Simulation summary

According to PBEsol ΔSCF on r²SCAN geometries, Hf on Zr's site next to interstitial O in monoclinic ZrO2 (space group P21/c) (charge +2, atom: Zr with 8 O at 2.05 to 2.29 Å, 2.3 Å from the defect) (remark: such values missed their lab check, which had only other elements) has a Zr 3d binding energy shift with respect to the pristine bulk of 0.57 eV.